DFT results

According to DFT-PBEsol, K2PbF2Cl2 (I4/mmm) (remark: without LO-TO splitting) has a highest optical phonon frequency at Γ of 218 cm^-1.
At the r²SCAN-L level, trigonal YPd$_{2}$CuGa$_{2}$ (P-3m1) shows a formation energy per atom of -0.62 eV atom⁻¹.
At the DFT-PBEsol level, cubic Y$_{3}$SnSb$_{4}$ (Pm-3m) shows a volume of 29.0 Å3/atom.
At the DFT-PBEsol level, orthorhombic Cr$_{3}$Co (Pmmm) shows a theoretical density of 8.137 g/cc, an average nearest-neighbor distance of 2.396 Å, an a-axis length of 2.396 Å, a b-axis length of 3.620 Å, a length of lattice vector c of 5.057 Å and a mean Cr-site bond distance (CN = 12) of 2.500 Å.
At the DFT (LDA) level, C4N6 (Cmce) shows a calculated band gap E$_{g}$ of 1.03 eV.
According to MACE-MPA-0 (machine-learned potential), cubic WSe$_{3}$ (Im-3) (-3% equibiaxial strain in (001)) has a softest optical mode frequency at q = 0 (negative if unstable) of 30.34 cm^-1.
At the r²SCAN+rVV10 level, trigonal ordered MoS$_{0.5}$SeTe$_{0.5}$ (P3m1) (fixed Hf$_{2}$SSe$_{2}$Te cell) shows a near-Fermi-level density of states (DOS, window half-width ≈ 0.2 eV) of 0.667 states/eV per atom, a spin polarization P close to the Fermi level of 97.90 % and a largest on-site spin moment of 1.947 μ_B.
At the r²SCANh level, monoclinic ordered CsNa$_{1.5}$Li$_{0.5}$As$_{0.5}$P$_{0.5}$ (Pm) shows a calculated band gap E$_{g}$ of 1.18 eV.
At the optB86b-vdW level, hexagonal WV$_{4}$C$_{5}$ (P-6m2) shows a volume of 9.5 Å3/atom.
At the DFT-PBEsol level, tetragonal Hf$_{5}$Ru$_{3}$ (P4/mmm) shows a near-Fermi-level density of states (DOS, window half-width ≈ 0.2 eV) of 0.679 states/eV per atom, a G$_{VRH}$ of 87.17 GPa, a Young's modulus E in the Hill approximation of 224.3 GPa, a stiffness matrix element C11 of 331.5 GPa, a stiffness matrix element C12 of 104.4 GPa and a stiffness matrix element C13 of 112.8 GPa.
According to vdW-DF2, hexagonal YPtAs (P-6m2) has a formation energy per atom of -1.11 eV atom⁻¹.
According to DFT-PBEsol, tetragonal ordered CuIn$_{0.5}$Ga$_{0.5}$Se$_{2}$ (I-4) has a Γ-point frequency of the computational cell's topmost phonon branch of 312.1 cm^-1 and an excess enthalpy over a mechanical mixture of I-42m CuInSe$_{2}$ and I-42m CuGaSe$_{2}$ of -4.387 meV atom⁻¹.